atomic H adsorbed on Al-terminated RuAl(100) precovered with 1.9 PF3 per nm² (1.07 nm² cell) was studied in rev-vdW-DF2, where its minimum adsorbate–surface H–Ru distance equals 1.66 Å.